Computed values

Task: estimate the DFT-PBE result for ordered W$_{0.5}$Mo$_{0.5}$O$_3$ (P2$_1$, monoclinic) (-2.25% uniaxial strain along [010], other dimensions held).
Answer: calculated band gap 1.5 eV

Q: What does HSE06@PBE give for Ta$_2$O$_5$ (I4/mmm, tetragonal) (at 2 GPa)?
A: The calculated band gap is 3.5 eV.
Experimentally, Ta2O5 (phase not stated) has a band gap of 4.0 eV (n-type).

Q: What does DFT-PBEsol give for CsRbTeI$_6$ (F$\bar{4}$3m, cubic) (+4.5% uniaxial strain along [001])?
A: The calculated band gap is 1.0 eV.

Q: What does DFT-r2SCAN give for SrAlSn (P6$_3$/mmc, hexagonal)?
A: The calculated band gap is 0.0 eV.

Task: estimate the PBE0@PBE result for a two-dimensional (2D) nanosheet of MoS$_2$ (-0.5% uniaxial strain along a shortest lattice vector).
Answer: calculated band gap 2.9 eV

Q: What does DFT-HSE06 give for SiO$_2$ (P3$_1$21, trigonal) (at 9 GPa)?
A: The calculated band gap is 8.3 eV.
As measured, SiO2 (quartz, P3121) at ambient pressure has a band gap of 9.0 eV (approximate).

Task: estimate the HSE06@PBE result for In$_3$GaSe$_2$S$_2$ (P3m1, trigonal) (at 3 GPa).
Answer: calculated band gap 1.4 eV

Task: estimate the optB88-vdW result for cubic HfO$_2$.
Answer: calculated band gap 3.8 eV
In the lab, HfO2 (monoclinic, P21/c) shows a band gap of 5.7 eV.

Q: What does DFT-r2SCAN give for LiAl$_2$ (Fm$\bar{3}$m, cubic)?
A: The calculated band gap is 0.0 eV.

Task: estimate the PBE0 result for ordered Mg$_{0.75}$Zn$_{0.25}$O (Pm$\bar{3}$m, cubic).
Answer: calculated band gap 4.9 eV

Task: estimate the DFT-PBEsol result for C$_2$SiN$_4$ (I$\bar{4}$2d, tetragonal).
Answer: calculated band gap 2.5 eV

Q: What does DFT (LDA) give for cubic ZrOS (+1.5% uniaxial strain along [111], other dimensions held)?
A: The calculated band gap is 2.3 eV.

Task: estimate the rSCAN result for TiNbS4 (Cmmm).
Answer: calculated band gap 0.0 eV

Q: What does DFT-PBEsol give for GeSi$_3$C (Cm, monoclinic) (+2% biaxial strain in the (001) plane)?
A: The calculated band gap is 0.0 eV.

Task: estimate the r2SCAN+rVV10 result for ordered Mg$_{0.6}$Zn$_{0.4}$O (R$\bar{3}$m, rhombohedral).
Answer: calculated band gap 3.7 eV

Q: What does DFT-r2SCAN give for Ti$_3$Bi (P6$_3$/mmc, hexagonal)?
A: The calculated band gap is 0.0 eV.
Experiment gives Ti3Bi (phase not stated) a band gap of 0 eV (a metal, no gap).

Q: What does GLLB-SC give for ordered In$_{0.5}$Ga$_{0.5}$Te (I222, orthorhombic)?
A: The calculated band gap is 0.3 eV.

Task: estimate the DFT-PBEsol result for CsAuBr2Cl (Cm, No. 8) (at 1.5 GPa).
Answer: calculated band gap 0.0 eV

Q: What does HSE06@PBE give for CaCd2Sb2 (P-3m1) (remark: doubtful: the step to a band edge, which was taken from another method's bands, may not hold here)?
A: The calculated band gap is 0.4 eV.

Task: estimate the GW (G0W0 from PBE) result for InYAl$_2$N$_4$ (Pm, monoclinic).
Answer: calculated band gap 2.0 eV

Task: estimate the HSE06@PBE result for In$_2$PBr (P$\bar{6}$m2, hexagonal).
Answer: calculated band gap 1.1 eV

Q: What does PBE+SOC give for CuIn$_2$ (P$\bar{3}$m1, trigonal) (at 4 GPa)?
A: The calculated band gap is 0.0 eV.

Task: estimate the DFT-r2SCAN result for ordered Sn$_{0.5}$Ge$_{0.5}$O$_2$ (P2/c, monoclinic) (-2.4% biaxial strain in the (100) plane).
Answer: calculated band gap 2.7 eV

Task: estimate the DFT-PBE result for LiYHf$_2$O$_6$ (P4/mmm, tetragonal).
Answer: calculated band gap 3.1 eV

Q: What does HSE06@PBE give for ordered K0.5Li0.5HO (Pm) (-2% biaxial strain in the (100) plane)?
A: The calculated band gap is 4.8 eV.

Q: What does optB88-vdW give for RuNiSi2 (P21) (-1% biaxial strain in the (001) plane)?
A: The calculated band gap is 0.0 eV.

Q: What does DFT-r2SCAN give for Ge2SiC (P3m1) (at 16 GPa)?
A: The calculated band gap is 0.0 eV.

Task: estimate the DFT-r2SCAN result for ordered inverse spinel Mg$_2$TiO$_4$ (-3% biaxial strain in the (001) plane).
Answer: calculated band gap 4.0 eV

Task: estimate the DFT-PBE result for KScZr$_2$O$_6$ (Amm2, orthorhombic) (on the lattice of KScRu2O6).
Answer: calculated band gap 3.7 eV

Task: estimate the HSE06@PBE result for Ba6GeN2Te (P-6m2) (remark: doubtful: the step to a band edge, which was taken from another method's bands, may not hold here).
Answer: calculated band gap 0.7 eV

Task: estimate the DFT-PBE result for Ga$_2$BAs$_3$ (Imm2, orthorhombic) (-1% biaxial strain in the (010) plane).
Answer: calculated band gap 0.5 eV

Task: estimate the DFT (LDA) result for beta-quartz GeO2 (P6222).
Answer: calculated band gap 3.6 eV
When GeO2 (rutile, P42/mnm) is measured, the optical gap is 5.35 eV (direct-allowed transition).